We ran r2SCAN+rVV10//rev-vdW-DF2 on SiHI2 on CH3-precovered (4.8 nm⁻²) Si-terminated tetragonal WSi2(112) (supercell area of 1.24 nm²) (remark: the same calculation in rev-vdW-DF2 missed its lab check on clean surfaces; the surface itself rearranges; the layer rearranges into a higher form than its reference, and a lower one may exist) and found that its formation energy taking HI(g), SiH4(g) and H2(g) as reference states is -1.64 eV.
When Cp adsorbed on Si-terminated HfSi(210) (axes b < c < a) is calculated with optB88-vdW//rev-vdW-DF2 (remark: the same calculation in rev-vdW-DF2 missed its lab check), the formation energy w.r.t. CH4(g) + H2(g) is 4.35 eV.